bare non-crystalline Al<sub>2</sub>O<sub>3</sub>, surface O atom (bonded to 2 Al, and to In of the adsorbate; 0.5 Å below the adsorbate-free surface's top heavy atom) beside intact adsorbed InMe3, areal coverage of 0.90 per square nanometer by r²SCAN on r²SCAN+rVV10 geometries (remark: one small patch, and a learned potential made the glass; partly dissociated, with a bond stretched by over 18%; at best metastable, as a reacted form is lower) → Bader atomic charge q(O) in the electronic ground state -1.58 e, QTAIM charge of O in the presence of the core hole, including the hole's charge -0.92 e
bare non-crystalline HfO<sub>2</sub>, O atom (in CH3O; bonded to C, and to Hf of the surface) of reacted MeOH (split into CH3O (on Hf) and H (on O)), areal coverage of 0.84 per square nanometer by r²SCAN on r²SCAN+rVV10 geometries (remark: one small patch, and a learned potential made the glass; other products may be lower) → Bader atomic charge q(O) in the electronic ground state -1.21 e, QTAIM charge of O in the presence of the core hole, including the hole's charge -0.70 e, screening electrons gained by the adsorbate with the core hole (Bader count, which overstates charge transfer) 0.30